DFT results

## ordered Cr₂Se₀.₅S₂.₅ in C2, monoclinic
r2SCAN+rVV10 results
energy of formation: -1.01 eV/atom

## BaMgMoO5 in P-1
r2SCAN meta-GGA results
energy of formation: -2.74 eV/atom

## Sr₂Th₄H₁₃ (strontium thorium hydride) in Pmmm, orthorhombic
r2SCAN meta-GGA results
energy of formation: -0.60 eV/atom

## Ca₃Zn₂O₅ (calcium zinc oxide) in Pbam, orthorhombic
r2SCAN meta-GGA results
energy of formation: -2.52 eV/atom

## TiGe₂N₄ in P3̄m1, trigonal
r2SCAN+rVV10 results
energy of formation: -0.69 eV/atom

## Sr₂YBiSe₅ (strontium yttrium bismuth selenide) in C2/m, monoclinic, without spin polarization
r2SCAN meta-GGA results
energy of formation: -1.78 eV/atom

## Co₂TaGe (cobalt tantalum germanide) in P6₃/mmc, hexagonal
r2SCAN meta-GGA results
energy of formation: -0.25 eV/atom

## Sr₃ScInSb₄ (strontium scandium indium antimonide) in Pmn2₁, orthorhombic
r2SCAN meta-GGA results
energy of formation: -1.04 eV/atom

## Fe5N in Pbam
r2SCAN meta-GGA results
energy of formation: -0.06 eV/atom

## Ti₄Te₅ (titanium telluride) in C2/m, monoclinic
r2SCAN+rVV10 results
energy of formation: -0.85 eV/atom

## Sn₃Sb₂ (tin antimonide) in R3̄m, rhombohedral
r2SCAN+rVV10 results
energy of formation: 0.01 eV/atom

## Mo₂PdCu intermetallic in P4/nmm, tetragonal
r2SCAN meta-GGA results
energy of formation: 0.07 eV/atom

## YScO₂ (yttrium scandium oxide) in R3̄m, rhombohedral
r2SCAN meta-GGA results
energy of formation: -3.07 eV/atom

## PdPt2Au in P4/mmm
r2SCAN meta-GGA results
energy of formation: 0.03 eV/atom

## Y4As2Se3 in C2/m
r2SCAN+rVV10 results
energy of formation: -2.03 eV/atom

## CsNa₂YBi₂ intermetallic in Pbcm, orthorhombic
r2SCAN meta-GGA results
energy of formation: -0.72 eV/atom

## Al₂VO₄ (aluminum vanadium oxide) in Imma, orthorhombic
HSE06 hybrid DFT results
energy of formation: -2.93 eV/atom

## Mn₂Co₃Ge (manganese cobalt germanide) in R3̄m, rhombohedral
r2SCAN meta-GGA results
energy of formation: -0.15 eV/atom

## Y₂Zr₄O₁₁ (yttrium zirconium oxide) in Cm, monoclinic
r2SCAN meta-GGA results
energy of formation: -3.81 eV/atom

## ScW₇ intermetallic in P4/mmm, tetragonal
r2SCAN meta-GGA results
energy of formation: 0.11 eV/atom

## CdZn₂Te₃ (cadmium zinc telluride) in Cmc2₁, orthorhombic
HSE06 hybrid DFT results
energy of formation: -0.60 eV/atom

## Be₄MnO₅ (beryllium manganese oxide) in Cmc2₁, orthorhombic
r2SCAN+U results
energy of formation: -2.77 eV/atom

## Ga in Immm, no spin
r2SCAN meta-GGA results
energy of formation: 0.04 eV/atom

## MgZnBeO₃ (magnesium zinc beryllium oxide) in Pna2₁, orthorhombic
r2SCAN meta-GGA results
energy of formation: -2.47 eV/atom

## CuNi₄Se₅ (copper nickel selenide) in C2/c, monoclinic
r2SCAN+rVV10 results
energy of formation: -0.30 eV/atom

## Ti2CrSn4 in C2/m
r2SCAN meta-GGA results
energy of formation: -0.13 eV/atom

## LaBi₃O₆ (lanthanum bismuth oxide) in I4̄2m, tetragonal
r2SCAN+rVV10 results
energy of formation: -1.97 eV/atom

## Bi₂IrTe₅ (bismuth iridium telluride) in I4/mmm, tetragonal
r2SCAN+rVV10 results
energy of formation: 0.00 eV/atom

## FeAlSb in P3m1
r2SCAN+rVV10 results
energy of formation: -0.04 eV/atom

## AuNbSe₄ (gold niobium selenide) in C2/m, monoclinic
r2SCAN+rVV10 results
energy of formation: -0.55 eV/atom

## AlMo₄N₅ (aluminum molybdenum nitride) in R3m, rhombohedral
r2SCAN meta-GGA results
energy of formation: -0.66 eV/atom

## MgIn2Ga in Cmce
r2SCAN meta-GGA results
energy of formation: -0.07 eV/atom